Within DFT (PBE), ZrTi2Cr2N5 (space group R3m, no. 160) is found to have a N(E) within ~0.4 eV of EF of 0.392 states/eV per atom, a spin polarization P close to the Fermi level of 11.92 % and a largest local magnetic moment (spin contribution) of 2.352 Bohr magnetons.
TaV3Nb2N6 (space group P-6, no. 174) was studied in TPSS, where its N(E) within ~0.4 eV of EF equals 0.264 states/eV per atom and its energy of mixing ΔE_mix (reference states: Ta2NbN3 and V2NbN3, both in space group P-62m) equals -6.789 meV/atom.
MgSc (space group R-3m) was studied in DFT (PBE), where its N(E) within ~0.4 eV of EF equals 1.070 states/eV per atom.
Within vdW-DF-cx, Ta substituting for W (site 2 of 4) in W4Re3 (space group I4mm) (12.5% Ta) is found to have a N(E) within ~0.4 eV of EF of 0.752 states/eV per atom.
Zr2CSn MAX phase was studied in LDA (VWN), where its N(E) within ~0.4 eV of EF equals 0.390 states/eV per atom.
Within optB88-vdW, a neutral oxygen vacancy in alpha-SnO (space group P4/nmm, no. 129) (biaxially strained by -0.75% in the (001) plane, cell of 32 atoms) is found to have a N(E) within ~0.4 eV of EF of 0.052 states/eV per atom.
RuPt (space group P-6m2, no. 187) was studied in SCAN, where its N(E) within ~0.4 eV of EF equals 1.340 states/eV per atom.
Within DFT (PBE), tin-site antimony in SnGe (space group R-3m, no. 166) (on 1 of 14 sublattice sites) is found to have a N(E) within ~0.4 eV of EF of 0.193 states/eV per atom.
Within optB86b-vdW, Sn3Si2Ge (space group I-4m2, no. 119) is found to have a N(E) within ~0.4 eV of EF of 0.115 states/eV per atom.
Within r2SCAN+D4, neutral oxygen in an interstitial position in In4Te3 (space group R-3m, no. 166) (cell size N_atoms = 28) is found to have a N(E) within ~0.4 eV of EF of 0.390 states/eV per atom.
Within PBE+D3(BJ), WHfSe2Te2 (space group P-6m2, no. 187) is found to have a N(E) within ~0.4 eV of EF of 0.498 states/eV per atom.
A neutral Ir vacancy in IrO2 (space group P42/mnm) (24-atom cell) was studied in DFT (PBEsol), where its N(E) within ~0.4 eV of EF equals 0.539 states/eV per atom.
Within DFT (PBE), a neutral Co-on-Ti antisite in TiNbCo4 (space group F-43m) (24-atom cell) is found to have a N(E) within ~0.4 eV of EF of 1.509 states/eV per atom, a spin polarization P close to the Fermi level of -21.31 % and a largest local magnetic moment (spin contribution) of 1.190 Bohr magnetons.
V2Al5 (space group P4/mbm) was studied in revPBE, where its N(E) within ~0.4 eV of EF equals 0.589 states/eV per atom.
Within DFT (PBEsol), a neutral copper vacancy (6-fold site) in CaCu5-type LaCu5 (cell size N_atoms = 36) is found to have a N(E) within ~0.4 eV of EF of 0.624 states/eV per atom.
Within DFT-LDA, a neutral nitrogen self-interstitial in B1 ZrN (cell size N_atoms = 32) is found to have a N(E) within ~0.4 eV of EF of 0.332 states/eV per atom.